DFT results

When the (110) zinc-blende boron phosphide surface (6.4 Å thick film) is calculated with r2SCAN+D3(BJ), the ionisation energy is 5.98 eV.
When a sheet of aluminum nitride (space group P-6m2) (1L) is calculated with PBE, the ionisation energy is 5.32 eV. Experimentally, AlN (P63mc) has an ionisation energy of 9.5 eV (air-exposed epitaxial film, unchanged after sputter and anneal, synchrotron ARUPS).
When a sheet of PbZnTe2 (space group P63mc) (3 layers) is calculated with PBE+D3(BJ) (remark: doubtful), the ionisation energy is 4.76 eV.
We ran PBEsol on the (11-20) LiGaGe surface (space group P6<sub>3</sub>mc) (4.2 Å thick film) and found that its ionisation energy is 3.68 eV.
We ran PBE+D3(BJ) on a (110) film of indium(III) antimonide (ca. 12 Å thick, outermost antimony exchanged for bismuth) and found that its ionisation energy is 3.98 eV.
When the (11-20) surface of ScInAlN3 (space group P3m1) (7.8 Å film) is calculated with PBEsol, the ionisation energy is 4.11 eV.
When a sheet of orthorhombic silicon phosphide (space group Cmc2<sub>1</sub>) (1L) is calculated with HSE06, the ionisation energy is 6.29 eV.
We ran PBE on a sheet of tin(IV) selenide and found that its ionisation energy is 5.95 eV.
When the (010) Sn<sub>2</sub>Ge<sub>3</sub>S<sub>2</sub>Te<sub>3</sub> surface (space group Cm) (6.2 Å thick film) is calculated with PBEsol, the ionisation energy is 4.53 eV.
When the (100) ordered Si<sub>0.5</sub>Sn<sub>0.5</sub> surface (space group Pmm2) (H-capped slab of thickness 6.4 Å) is calculated with PBE, the ionisation energy is 4.72 eV.
When the (11-20) ordered Ba<sub>0.5</sub>Ca<sub>0.5</sub>F<sub>2</sub> surface (space group R-3m) (8.3 Å thick film) is calculated with revPBE, the ionisation energy is 5.99 eV.
We ran revPBE on a sheet of W2Mo2SeS3Te4 (remark: doubtful) and found that its ionisation energy is 5.51 eV.